With r2SCAN+rVV10, we obtain for AlInTe<sub>3</sub> (space group Cc) a ρ of 5.13 g/cm3, an E<sub>hull</sub> (compound itself excluded from the hull) of -5 meV per atom and an energy of cohesion of 3.25 eV atom⁻¹. With DFT-PBEsol, we obtain for HgLi<sub>2</sub>Cl<sub>4</sub> (space group I-42m) a magnetic moment of 0.00 μB per atom. With DFT-HSE06, we obtain for AlInAs<sub>2</sub> (space group R3m) a theoretical band gap of 1.26 eV. With r2SCAN+rVV10, we obtain for Tl3(BH4)Br2 (space group Imm2) a pressure coefficient of the mean refractive index of 51.81 10⁻³ per GPa, a maximum stress-optic constant C of 176 per TPa, a largest longitudinal-mode acousto-optic figure of merit of 196.82 10⁻¹⁵ s³/kg and a highest value of the Brillouin figure n⁷p²/(ρv) of 1983.5 10⁻⁹ m² s/kg. With r2SCAN+rVV10, we obtain for PdCsBr<sub>3</sub> (space group Immm) a magnetic moment of 0.00 μB per atom. With DFT-HSE06, we obtain for Y<sub>2</sub>Po<sub>3</sub>O<sub>9</sub> (space group C2) a theoretical minimum direct band gap of 3.31 eV. With DFT-r2SCAN, we obtain for Rh4AgIn24Sn4 (space group P4/m) (wavelength: 633, thickness: 10) a smallest principal value of ħω_p of 2.23 eV, a middle principal plasma frequency normalised by the highest of 1, a R(633 nm) of 69 %, a plasmonic figure of merit −ε′/ε″ at 633 nm of 0.46, a L* of 86 and a red–green coordinate a* of 1. Calculations on Zn<sub>3</sub>F<sub>7</sub> (space group I-4m2) with r2SCAN+rVV10 yield a V/N of 13.1 Å^3/atom. Calculations on AgHg2AsO4 (space group Pbam) with DFT-r2SCAN yield a m*<sub>DOS</sub>,e of 0.30 m_e, an electron effective mass in the lightest direction of 0.17 m_e, an electron effective mass in the heaviest direction of 0.48 m_e, a vertical energy gap from the conduction band edge to the next band up of 1.96 eV, a m*<sub>DOS</sub>,h of 0.92 m_e and a minimum eigenvalue of the hole effective-mass tensor of 0.48 m_e. When In2Ca5Sb6 (Pbam) is measured, the band gap is 0.64 eV (orthorhombic). With DFT-HSE06, we obtain for In<sub>2</sub>Ca<sub>5</sub>Sb<sub>6</sub> (space group Pbam) a theoretical minimum direct band gap of 0.65 eV and a theoretical E<sub>gap</sub> with SO coupling of 0.56 eV. With DFT-PBEsol, we obtain for WSi (space group P2<sub>1</sub>3) an intrinsic resistivity at 300 K of 65.3 micro-ohm cm. Calculations on Zn<sub>4</sub>Li<sub>5</sub> (space group P-3m1) with DFT-r2SCAN yield a magnetic moment of 0.00 μB per atom. With r2SCAN+rVV10, we obtain for SrP (space group P-62m) a ρ of 3.50 g/cm3, an E<sub>hull</sub> (compound itself excluded from the hull) of -19 meV per atom and an energy of cohesion of 4.00 eV atom⁻¹. With DFT-r2SCAN, we obtain for IrSi<sub>3</sub>As<sub>3</sub> (space group Cm) an ε<sub>∞</sub> of 15.12. With r2SCAN+rVV10, we obtain for InSbCl<sub>6</sub> (space group R3) a highest Γ-point phonon frequency without LO–TO splitting of 272 cm-1, a frequency of the most intense Raman mode in the 120–400 cm⁻¹ range of 250 cm-1, a Raman efficiency of the most intense line between 120 and 400 cm⁻¹ of 302.5 10⁻⁹ per cm and steradian, a total Raman dS/dΩ (non-LO modes, 120–400 cm⁻¹) of 702.5 10⁻⁹ per cm and steradian and a contribution of the strongest Raman mode between 120 and 400 cm⁻¹ to the total peak area above 50 cm⁻¹ (without longitudinal optical modes) of 31 %. Calculations on SnMgLi<sub>2</sub>S<sub>4</sub> (space group I-4) (start: r²SCAN) with GW (G0W0 from r2SCAN) yield a theoretical band gap of 4.44 eV. When RbReO4 (H0_4, I41/a) is measured, the density is 4.99 g/cm³. Calculations on RbReO4 (space group R3m) with DFT-r2SCAN yield a ρ of 4.19 g/cm3. With r2SCAN+rVV10, we obtain for Sn<sub>2</sub>SeBr<sub>2</sub> (space group R-3m) a frequency of the lowest-lying optic mode at the zone centre of 29 cm-1, a maximum zone-center phonon frequency with LO-TO splitting of 168 cm-1 and an average polar-mode frequency ⟨ω⟩ of 29 cm-1. As measured, ZnSiP2 (I-42d) has an electron mass of 0.4 m_e (single crystal). Calculations on chalcopyrite ZnSiP2 (space group I-42d) with r2SCAN+rVV10 yield an electron effective mass m* of 0.36 m_e. With DFT-r2SCAN, we obtain for CuMn<sub>2</sub>Li<sub>4</sub>As<sub>3</sub> (space group P6<sub>3</sub>/mmc) a formation energy from the elements of -0.64 eV atom⁻¹. Calculations on NdRuSi3 (space group I4mm) with DFT-r2SCAN (remark: 4f levels left out) yield a theoretical band gap of 0.00 eV. With DFT-r2SCAN, we obtain for Mg<sub>6</sub>SrSi<sub>4</sub> (space group R-3c) a hyperbolic bandwidth of 0.00 eV, a C* (CIE L*C*h) of 1, a L* of 80, a red–green coordinate a* of 0.00, a b* value of -1 and a smallest principal value of ħω_p of 2.25 eV. Calculations on Th<sub>2</sub>SiP<sub>6</sub>O<sub>21</sub> (space group P-1) with DFT-PBEsol yield a V/N of 14.4 Å^3/atom. Calculations on K3V(O2)4 (space group I-42m) with r2SCAN, of the electrons alone, at long wavelengths yield an optical birefringence of 0.029 and a refractive index of 1.689. With DFT-r2SCAN, we obtain for GaCu<sub>4</sub>Ca (space group P-6m2) a transport spin polarization (negative if minority spins dominate) of 0.0 %, a minimum directional plasma frequency of 5.53 eV, a largest principal plasma frequency of 7.92 eV, a ρ × λ of 10.6 10⁻¹⁶ Ω m², a resistivity–mean free path product along the most favorable axis of 7.5 10⁻¹⁶ Ω m² and a product of bulk resistivity and mean free path along the least favourable axis of 13.3 10⁻¹⁶ Ω m². Calculations on CuScSi (space group P-62m) with DFT-r2SCAN yield a magnetic moment of 0.00 μB per atom. With DFT-r2SCAN, we obtain for CrNiB2 (space group Amm2) a maximum on-site magnetic moment of 0.57 Bohr magnetons, a saturation magnetisation μ_0M_s of 0.22 T, a spin polarization ratio at the Fermi energy (absolute value) of 23 % and a lowest energy among non-FM spin configurations, referenced to FM of 9.7 meV per magnetic atom. Experimentally, Al0.5In0.5N (alloy, wurtzite, P63mc) has an optical gap of 2.56 eV (film, sputtered on sapphire, degenerate n-type 10^20-10^21 cm-3, Burstein-Moss shifted). Calculations on InAlN2 (space group I-42d) with DFT-r2SCAN yield an E<sub>g</sub>^dir (r2SCAN starting bands) of 1.85 eV. With anisotropic Eliashberg theory in PBEsol, we obtain for TlMg<sub>2</sub> (space group P-62m) a superconducting critical temperature T<sub>c</sub> (anisotropic Migdal–Eliashberg) of 0.7 K. Calculations on CuBaSi<sub>2</sub>O<sub>6</sub> (space group Pmmm) with DFT-r2SCAN (remark: the magnetic order is undecided) yield a maximum on-site magnetic moment of 0.63 Bohr magnetons, a saturation magnetisation μ_0M_s of 0.11 T, a spin polarization ratio at the Fermi energy (absolute value) of 51 % and a lowest energy among non-FM spin configurations, referenced to FM of 0.0 meV per magnetic atom. With DFT-r2SCAN, we obtain for ThVB4 (space group Cmmm) a ρ of 8.19 g/cm3, an E<sub>hull</sub> (compound itself excluded from the hull) of 0 meV per atom, an energy of cohesion of 6.61 eV atom⁻¹ and an electronic density of states at the Fermi level N(E<sub>F</sub>) of 0.09 per eV per atom. Calculations on Na<sub>2</sub>TiB<sub>2</sub>O<sub>6</sub> (space group R-3) with DFT-r2SCAN yield an electron effective mass m* of 2.86 m_e.